Calculated properties

ωB97M-V//ωB97X-D3(BJ) run on the gas-phase dissociation CuCl(OH) → Cu(OH) + Cl (remark: not checked against measurements; the double hybrid and the other functionals disagree) finished: bond dissociation energy (BDE) at 0 K = 3.10 eV
optB88-vdW on rev-vdW-DF2 geometries run on pristine m-HfO₂(1̄11), ordered monolayer of the thiol C2H6S (R-SH → RS* + H*, R = ethyl, H* on a surface anion), 2.29 molecules per nm², 1 per cell (remark: not checked against measurements) finished: SAM formation energy per molecule vs the unfunctionalized surface and gas-phase precursor (negative if exothermic) = -1.69 eV
PBE0-D3(BJ)//ωB97X-D3(BJ) run on gas-phase dissociative electron attachment e⁻ + CH2(SiMe3)2 → (CH3)3SiCHSi(CH3)3 + H⁻, parent molecule: bis(trimethylsilyl)methane (remark: not checked against measurements) finished: thermodynamic energy threshold E_thr at 0 K = 3.46 eV
B3LYP-D4/C-PCM with 12 explicit outer waters run on water-solvated C₁₀H₈N₂, singlet; ligand, in any protonation state: 2,2′-bipyridine finished: avg. no. of H-bonds donated to outer H₂O = 0.0, mean number of H-bonds accepted by the solute from the outer waters = 2
HSE06 run on 4H-SiC [P63mc], vacancy of C next to a vacancy of C, on the hexagonal site of C and the quasi-cubic site of C, net spin 0 μB at charge +2 and 1 μB at charge +1 finished: (+2/+1) double donor level above the valence band = 1.29 eV, (+2/+1) double donor level below the conduction band = 1.85 eV
HISS run on H at an interstitial site near the interface between (0001)-oriented 4H-SiC and its Al₂O₃ overlayer, 5.2 Å into the 4H-SiC from interface 1, the Si face, (0001), of 4H-SiC against Al2O3, bonded to 1 C + 1 Si at charge +1, bonded to 4 Si at charge -1 (remark: one site in one model; a metastable level in HSE06; the same calculation in HSE06 missed its lab check) finished: ε(+1/0) − E_VBM, 4H-SiC = 2.92 eV, ε(0/-1) − E_VBM, 4H-SiC = 1.39 eV
ωB97M-V//ωB97X-D3(BJ) run on the gas-phase addition WO2Cl2 + HCl → WO(OH)Cl3 finished: Eckart-barrier tunneling enhancement factor at the highest saddle point at 100 °C = 2.7, Eckart-barrier tunneling enhancement factor at the highest saddle point at 200 °C = 1.8, Eckart-barrier tunneling enhancement factor at the highest saddle point at 300 °C = 1.5, Eckart-barrier tunneling enhancement factor at the highest saddle point at 400 °C = 1.3
scalar-relativistic CCSD(T) run on isolated neutral Si–I diatomic system, lowest electronic state found, head-on collision, by centre-of-mass energy (remark: not checked against measurements) finished: r_min at 1000 eV = 0.563 Å